DFT results

Calculations on NaGa4I5 (No. 87) with r2SCAN+rVV10 shifted to the HSE06 gap yield a refractive index perpendicular to the c axis at 589 nm of 2.99 and an index of refraction along c at a wavelength of 589 nm of 3.17.
Calculations on La4P2Te (No. 166) with r2SCAN+rVV10 yield a maximum ρλ over the transport axes of 67.0 ×10⁻¹⁶ Ω m² and a degree of spin polarization of the current of -35 %.